Calculations on AlB2-type CaSi2 (space group P6/mmm, No. 191) with PBEsol yield a ΔE_f of -0.4 eV/atom. When CaSi2 (C12, R-3m) is measured, the formation enthalpy is -151 kJ/mol (298 K). With PBE, we obtain for Sr3HfTi2O9 (space group P4/mmm, No. 123) a ΔE_f of -3.2 eV/atom. Calculations on SnSi3 (space group P-4m2, No. 115) with PBE yield an incompressibility of 70 GPa. With optB88-vdW, we obtain for Y2S2Se (space group P-3m1, No. 164) a computed E_gap of 1.5 eV. With PBE, we obtain for GdGaAl2O6 (space group R3, No. 146) (remark: doubtful) a directional harmonic mean hole mass ⟨1/m_h*⟩⁻¹ of 2.610 m_e. Calculations on TiMoS2Se2 (space group P3m1, No. 156) (in the unit cell of WMoS2Se2) with LAK yield a computed E_gap of 0.0 eV. With PBEsol, we obtain for In5Ga3P3Sb5 (space group Pm, No. 6) (under biaxial strain of -1.2% in the (100) plane) a volume per atom of 28 Å³ per atom. With r2SCAN+D3(BJ), we obtain for NbWSe4 (space group P-3m1) (-0.8% biaxial strain in the (0001) plane) a volume per atom of 21 Å³ per atom. With PBE+U, we obtain for GdNi2B2 (space group C2/c, No. 15) a net magnetic moment μ of 1.4 Bohr magnetons per atom. Calculations on a 2D sheet of AgF2 with PBE+U yield a D(E) averaged from about 0.4 eV below to about 0.4 eV above E_F of 0.648 states/eV per atom. Calculations on ScPO4 (space group I-4, No. 82) with PBEsol (remark: doubtful) yield a directional harmonic mean hole mass ⟨1/m_h*⟩⁻¹ of 1.998 m_e, an elastic modulus C11 of 57.95 GPa, an elastic modulus C12 of 13.52 GPa, an elastic modulus C13 of 29.15 GPa, an elastic modulus C33 of 51.95 GPa and a Hill-averaged Poisson ratio of 0.323. Calculations on 2H-AlN (-3% strain applied along the [11-20] axis) with PBE yield an electron effective mass m* of 0.30 m_e.